Calculated properties

Compound, Symmetry, Case, Functional, κL along a in a single 100 nm grain [W/m·K], Lattice thermal conductivity κL of an individual 100 nm crystallite along the b axis [W/m·K], Grain-interior phonon thermal conductivity parallel to c at 100 nm grain size [W/m·K]
CoSbS3, Pnma, at 300 K, r2SCAN meta-GGA, 1.1, 6.4, 0.90